Simulation summary

hexagonal AsPdSr (No. 194) by r2SCAN meta-GGA -> plasma energy ħω_p 4.7 eV, square root of the mean-square Fermi velocity 0.57 ×10⁶ m/s, density of states at the Fermi level for both spins 0.60 per eV per atom, electron–phonon coupling constant λ 0.52, λ_tr 0.61, energy below which phonons contribute 50% of the transport coupling constant λ_tr 9.8 meV
hexagonal Au2In3Mg3Rh (No. 189) by PBEsol + spin-orbit coupling -> plasma energy ħω_p 4.9 eV, square root of the mean-square Fermi velocity 0.71 ×10⁶ m/s, density of states at the Fermi level for both spins 0.35 per eV per atom, electron–phonon coupling constant λ 0.38, λ_tr 0.38, energy below which phonons contribute 50% of the transport coupling constant λ_tr 7.8 meV